Formula, Symmetry, System, Theory, Remark, Formation energy E_f [eV]
In₆N₅As, "P31m, #157", "neutral arsenic-on-indium antisite (site 3 of 3), 36-atom cell, from the pure elements", r²SCAN+D4, doubtful: it includes the strain energy of another functional's geometry, 2.18
Li2PbSnS2Se2, C2, "neutral H interstitial, 32-atom cell, from the pure elements", DFT-r2SCAN, -, 1.57
In₃Rh₂Hf₃, "P31m, #157", "neutral rhodium-on-hafnium antisite, 48-atom cell, from the pure elements", MACE-MPA-0 (machine-learned potential), -, 1.04
Sr₆SiSn₂, "P31m, #157", "neutral strontium vacancy (11-fold site), 27-atom cell, from the pure elements", DFT-r2SCAN, doubtful: a label or description may not fit the structure that was computed, 1.78
HfZrAuAg, P4mm, "neutral Au-on-Zr antisite, 32-atom cell, from the pure elements", DFT-r2SCAN, -, 0.71
La₈GeTe₄S₃, "R3̄m, #166", "neutral tellurium vacancy (site 1 of 2), 32-atom cell, from the pure elements", DFT-PBEsol, -, 3.64
ordered ScTe₀.₅S₀.₅, "P6₃/mmc, #194", "neutral oxygen in an interstitial position, 32-atom cell, from the pure elements", MACE-MPA-0 (machine-learned potential), -, -3.55
orthorhombic PVO₄, "Cmcm, #63", "neutral phosphorus-on-vanadium antisite, 36-atom cell, from the pure elements", DFT-r2SCAN, not the ground state, 5.78
Bi₂SmO₄Br, "P4/mmm, #123", "neutral bromine vacancy, 32-atom cell, from the pure elements", DFT-PBEsol, -, 2.48
ZnRhSr₂, "R3m, #160", "neutral strontium vacancy (site 2 of 2), 28-atom cell, from the pure elements", r²SCAN+SOC, -, 2.19
ordered Rb₀.₇₅K₀.₂₅H, "Pm3̄m, #221", "neutral potassium vacancy, 32-atom cell, from the pure elements", DFT-PBEsol, -, 2.72
PbAg₂GeS₄, "Ama2, #40", "neutral silver-on-germanium antisite, 32-atom cell, from the pure elements", TM, doubtful: it includes the strain energy of another functional's geometry, 3.33
Y12Ni6Sn, Im-3, "neutral Sn-on-Ni antisite, 38-atom cell, from the pure elements", DFT (LDA), doubtful: it includes the strain energy of another functional's geometry, -0.49
SnPtRh₂, "P4/mmm, #123", "neutral tin vacancy, 32-atom cell, from the pure elements", r²SCAN+SOC, -, 3.44
Al₂CuPt₂FeTi₂, "P4̄m2, #115", "neutral copper-on-iron antisite, 32-atom cell, from the pure elements", mBEEF, doubtful: it includes the strain energy of another functional's geometry, 0.25
Ba2YbReO6, Fm-3m, "neutral Yb vacancy, 40-atom cell, from the pure elements", DFT-r2SCAN, "doubtful: the run may have ended in a false, metastable or unconverged electronic or spin state", 4.82
CsH₄AlO₂F₄, "C2/c, #15", "neutral native hydrogen interstitial, 24-atom cell, from the pure elements", DFT-PBEsol, -, 2.50
Mo₆Nb, "R3̄, #148", "neutral niobium vacancy, 35-atom cell, Nb-rich", DFT-r2SCAN, -, 3.70
AlRbSbH, "R3m, #160", "neutral hydrogen vacancy, 32-atom cell, from the pure elements", DFT-PBEsol, -, 1.09
ZrInSn, Cmcm, "neutral Zr vacancy, 36-atom cell, from the pure elements", GAM, doubtful: it includes the strain energy of another functional's geometry, 2.37
CoP₂O₇, "C2, #5", "neutral cobalt-on-phosphorus antisite, 30-atom cell, from the pure elements", r²SCAN+rVV10, -, 6.30
AlCu₃Nb₂, "P6₃/mmc, #194", "neutral copper-on-aluminum antisite, 36-atom cell, from the pure elements", r²SCAN+D3(BJ)-ATM, doubtful: it includes the strain energy of another functional's geometry, 1.41
AgAlSnTe4, I-4, "neutral Te vacancy, 35-atom cell, from the pure elements", DFT-HSE06, doubtful: it includes the strain energy of another functional's geometry, 1.65
ZnSn₂O₃, "Pmn2₁, #31", "neutral zinc vacancy, 24-atom cell, from the pure elements", DFT-r2SCAN, doubtful: it includes the strain energy of another functional's geometry, 2.47
Si6Ge5Sn, Pm, "neutral Si vacancy (site 1 of 6), 24-atom cell, from the pure elements", DFT-PBEsol, -, 2.41
ZnSnBaSb₂, "Cc, #9", "neutral tin-on-zinc antisite, 30-atom cell, from the pure elements", DFT-HSE06, doubtful: it includes the strain energy of another functional's geometry, 1.15
ScCu4Ga3O8, P2/m, "neutral O vacancy (site 3 of 4), 32-atom cell, from the pure elements", r²SCAN+rVV10, doubtful: it includes the strain energy of another functional's geometry, 5.43
InAlAsSb, Pmn21, "neutral As-on-Al antisite, 32-atom cell, from the pure elements", r²SCAN+D4, doubtful: it includes the strain energy of another functional's geometry, 1.95
ordered Rb₀.₅K₁.₅CuAs, "Pm, #6", "neutral arsenic vacancy (8-fold site), 32-atom cell, from the pure elements", DFT-HSE06, doubtful: a label or description may not fit the structure that was computed, 3.78
Al₄Ga₃P₆As, "R3m, #160", "neutral aluminum-on-gallium antisite (next to 1 As and 3 P), 42-atom cell, from the pure elements", WC, doubtful: it includes the strain energy of another functional's geometry, -0.40
Cu2SiSe4, I-42m, "neutral Cu vacancy, 35-atom cell, from the pure elements", vdW-DF3-opt1, doubtful: it includes the strain energy of another functional's geometry, 1.26
Bi₃Sc₈AsTe₄, "R3̄m, #166", "neutral bismuth vacancy, 32-atom cell, from the pure elements", DFT-PBEsol, -, 2.62